Calculated properties

TaTeS in #160 was studied in rev-vdW-DF2, where its V/N equals 23 Å³/atom.
Cs2HfCl6 (cesium hexachlorohafnate) in #164 was studied in HSE06 hybrid DFT, where its V/N equals 33 Å³/atom.
K2BeTiO4 in I-4 was studied in r2SCAN meta-GGA, where its V/N equals 14 Å³/atom.
Within r²SCAN+rVV10, Ba2ThSnO6 in #12 is found to have a V/N of 16 Å³/atom.
LaC6 in #191 was studied in r2SCAN meta-GGA, where its V/N equals 11 Å³/atom.
Rb3Co2H9 in P-3m1 was studied in r2SCAN meta-GGA, where its V/N equals 13 Å³/atom.
K2ThV2O8 in #166 was studied in DFT (PBEsol), where its V/N equals 15 Å³/atom.
Sc2Se3 in C2/m was studied in r2SCAN meta-GGA, where its V/N equals 24 Å³/atom.